Calculated properties

PBEsol gives MgZn (Pmma) a bulk modulus B0 of 67 GPa.
PBEsol predicts that CaHfO₆PbTi (Pm) has a bulk modulus B0 of 122 GPa.
PBEsol predicts that Ca₄OPSb (I4mm) has a bulk modulus B0 of 55 GPa.
Stillinger-Weber (force field) predicts that CdHgSe₂ (P4̄m2) has a bulk modulus B0 of 53 GPa.
SevenNet-l3i5 (machine-learned potential) gives F₃H₆La₂Y (R3̄m) a bulk modulus B0 of 91 GPa.
PBE+D3(BJ) predicts that Al₃GaSe₂Te₂ (P3m1) has a bulk modulus B0 of 29 GPa.
PBE+D3(BJ) gives CaF₄Sr (P4/mmm) a bulk modulus B0 of 73 GPa.
PET-OMat-S (machine-learned potential) predicts that Ca₂Pb₃Sb₂Sn (P4̄m2) has a bulk modulus B0 of 38 GPa.